DFT results

When interstitial As in MgO in Fm-3m is calculated with r2SCAN with HSE06 band edges (remark: a lower state may be missing; such peaks were too low in GaN), the emission peak energy for radiative electron capture in charge state +2 is 1.45 eV.
We ran r2SCAN+rVV10 with HSE06 band edges on an interstitial C atom (C<sub>i</sub>) in rhombohedral dibismuth tritelluride (remark: a lower state may be missing; such peaks were too low in GaN; this method missed its lab check on levels) and found that its emission peak energy for radiative electron capture in charge state -1 is 0.35 eV.
We ran r2SCAN+rVV10 with HSE06 band edges on an interstitial Al atom (Al<sub>i</sub>) in indium monophosphide (remark: a lower state may be missing; an unsure finite-size correction; such peaks were too low in GaN) and found that its vertical emission energy for radiative hole capture by the +2 state is 0.55 eV.
We ran r2SCAN with HSE06 band edges + a polaron self-interaction correction on Ba at the Al position (Ba<sub>Al</sub>) in aluminium nitride (remark: such peaks were too low in GaN; this method missed its lab check on levels) and found that its emission peak energy for radiative electron capture in charge state 0 is 2.99 eV.
We ran r2SCAN with HSE06 band edges on Ag at the Sn position (Ag<sub>Sn</sub>) in inverse spinel dizinc stannate in No. 91 (remark: such peaks were too low in GaN) and found that its vertical emission energy for radiative hole capture by the -1 state is 1.22 eV.
When interstitial Ru in wurtzite BeO in P63mc is calculated with r2SCAN with HSE06 band edges (remark: a lower state may be missing; an unsure finite-size correction; such peaks were too low in GaN), the vertical emission energy for radiative hole capture by the +1 state is 3.71 eV.
When interstitial Al in B-Ta2O5 in C2/c is calculated with r2SCAN with HSE06 band edges + a polaron self-interaction correction (remark: a lower state may be missing; such peaks were too low in GaN), the vertical emission energy for radiative hole capture by the +2 state is 3.22 eV.
When Cd on Hf's site in HfO2 in Pca21 is calculated with r2SCAN with HSE06 band edges + a polaron self-interaction correction (remark: a charge may not be stable; such peaks were too low in GaN), the emission peak energy for radiative electron capture in charge state -1 is 3.87 eV.
When an interstitial Si atom (Si<sub>i</sub>) in zinc-blende cadmium monosulfide in No. 216 is calculated with r2SCAN with HSE06 band edges (remark: a lower state may be missing; the guest may have taken a host atom's site; an unsure finite-size correction; such peaks were too low in GaN), the vertical emission energy for radiative hole capture by the +3 state is 0.68 eV.
When Hf at the Sc position (Hf<sub>Sc</sub>) in monoclinic ScAl<sub>7</sub>N<sub>8</sub> in No. 8 (an ordered alloy) is calculated with r2SCAN with HSE06 band edges + a polaron self-interaction correction (remark: such peaks were too low in GaN; this method missed its lab check on levels), the vertical emission energy for radiative hole capture by the 0 state is 4.12 eV.
When an interstitial H atom (H<sub>i</sub>) in low quartz (silicon(IV) oxide) is calculated with r2SCAN with HSE06 band edges (remark: such peaks were too low in GaN), the vertical emission energy for radiative hole capture by the -1 state is 2.40 eV.
When Y on Si's site in 3C-SiC in F-43m is calculated with r2SCAN with HSE06 band edges (remark: such peaks were too low in GaN; this method missed its lab check on levels), the vertical emission energy for radiative hole capture by the -1 state is 0.77 eV.
We ran r2SCAN with HSE06 band edges on Rh at the Zn position (Rh<sub>Zn</sub>) in rhombohedral IGZO in No. 160 (remark: such peaks were too low in GaN) and found that its emission peak energy for radiative electron capture in charge state +2 is 0.71 eV.
When Ru at the Al position (Ru<sub>Al</sub>) in rhombohedral perovskite lanthanum aluminium oxide is calculated with r2SCAN with HSE06 band edges (remark: such peaks were too low in GaN), the vertical emission energy for radiative hole capture by the 0 state is 1.93 eV.
When S on O's site in Si2ON2 in Cmc21 is calculated with r2SCAN with HSE06 band edges (remark: such peaks were too low in GaN), the vertical emission energy for radiative hole capture by the -2 state is 3.84 eV.
When an interstitial Ni atom (Ni<sub>i</sub>) in cubic boron nitride in No. 216 is calculated with r2SCAN with HSE06 band edges (remark: a lower state may be missing; such peaks were too low in GaN), the emission peak energy for radiative electron capture in charge state +1 is 2.58 eV.
When an interstitial As atom (As<sub>i</sub>) in gallium monophosphide is calculated with r2SCAN with HSE06 band edges (remark: a lower state may be missing; such peaks were too low in GaN), the vertical emission energy for radiative hole capture by the -1 state is 1.09 eV.
We ran r2SCAN with HSE06 band edges on Si at the O position (Si<sub>O</sub>) in tetragonal lead(II) titanate (on the 1b site with 1 Ti neighbours at a mean 1.76 Å) (remark: a charge may not be stable; a lower state may be missing; such peaks were too low in GaN) and found that its vertical emission energy for radiative hole capture by the +2 state is 1.50 eV.
We ran r2SCAN with HSE06 band edges on Ag at the Zr position (Ag<sub>Zr</sub>) in monoclinic zirconium(IV) oxide (remark: such peaks were too low in GaN) and found that its emission peak energy for radiative electron capture in charge state -1 is 1.91 eV.
We ran r2SCAN with HSE06 band edges on an interstitial As atom (As<sub>i</sub>) in β-trisilicon tetranitride in No. 176 (remark: a lower state may be missing; such peaks were too low in GaN) and found that its emission peak energy for radiative electron capture in charge state +1 is 1.67 eV.
We ran r2SCAN+rVV10 with HSE06 band edges on an interstitial Cl atom (Cl<sub>i</sub>) in cristobalite-like germanium(IV) selenide in No. 122 (remark: a lower state may be missing; such peaks were too low in GaN) and found that its vertical emission energy for radiative hole capture by the -1 state is 0.55 eV.
We ran r2SCAN+rVV10 with HSE06 band edges on an interstitial B atom (B<sub>i</sub>) in 2H-tungsten(IV) sulfide (remark: a lower state may be missing; a charge may not be stable; such peaks were too low in GaN) and found that its emission peak energy for radiative electron capture in charge state 0 is 0.95 eV.
When Sn at the Al position (Sn<sub>Al</sub>) in monoclinic Al<sub>7</sub>BN<sub>8</sub> in No. 8 (an ordered alloy, on the 4b site with 4 N neighbours at a mean 1.90 Å) is calculated with r2SCAN with HSE06 band edges (remark: a charge may not be stable; such peaks were too low in GaN; this method missed its lab check on levels), the vertical emission energy for radiative hole capture by the 0 state is 2.59 eV.
When Ge at the Hf position (Ge<sub>Hf</sub>) in orthorhombic hafnium zirconate in No. 65 is calculated with r2SCAN with HSE06 band edges (remark: such peaks were too low in GaN), the vertical emission energy for radiative hole capture by the -2 state is 2.19 eV.